We ran r2SCAN+U+rVV10 on BaMoCl6 (R-3) and found that its average Bader volume of Ba is 28.5 Å3, its average Bader volume of Mo is 12.3 Å3 and its average Bader volume of Cl is 30.6 Å3.
When Tl2EuP2S7 (P-1) is calculated with r2SCAN+rVV10, the net magnetization is 0.24 T and the spin polarisation at the Fermi level is 85 %.
When Hf2ZnN (Cmcm) is calculated with DFT (r2SCAN), the average Bader volume of Hf is 14.5 Å3, the average Bader volume of Zn is 19.2 Å3 and the average Bader volume of N is 11.5 Å3.
We ran r2SCAN shifted to the HSE06 gap on Mg2Sn3O8 (P6_3mc) and found that its long-wavelength index of refraction is 1.84, its optical dielectric constant is 3.37, its n at 589 nm is 1.87, its Δn(λ → ∞) is 0.078, its birefringence at a wavelength of 589 nm is 0.079 and its Abbe number (ν_d) is 39.